DFT results

According to r2SCAN+U, NiUO4 in Imma (at 600 K) has a κL along a of 3.9 W/mK, a κL along b of 3.6 W/mK and a c-axis phonon thermal conductivity kph of 2.9 W/mK.
At the r2SCAN level, monoclinic As3SbSi2Zn2 in C2 (at 600 K) shows a κL along a of 7.4 W/mK, a κL along b of 7.1 W/mK and a c-axis phonon thermal conductivity kph of 7.8 W/mK.